At the r2SCAN level, AlMnNi2 [P4/mmm] (remark: doubtful: it includes the strain energy of another functional's geometry) shows an energy of mixing ΔE_mix (reference states: NiAl and NiMn, both in space group Pm-3m) of 10.36 meV per atom.